Computed values

At the transition-state theory on rev-vdW-DF2//r2SCAN+rVV10 (no better than guessing on published processes) level, the initial uptake of Hf(NO3)4 after the inhibitor acetic acid (100 Pa; a layer with a one-molecule gap in each cell wherever it stays) on bare Cu(111) versus amorphous SiO2 with 4.1 OH per nm² (precursor at 10 Pa) (remark: this method missed its lab check on sticking probabilities; first steps on ideal surfaces, not a film's selectivity; one patch of a glass that a learned potential made; the limits are for a further step that takes 1 s or no time; the slab has a lower form; this approach missed its lab check on selectivity; uptake on Cu(111) is rough) shows a lower limit of log10 of the uptake rate on Cu(111) over that on SiO2 (150 °C) of -3.9 and a upper limit of log10 of the uptake rate on Cu(111) over that on SiO2 (150 °C) of 0.6.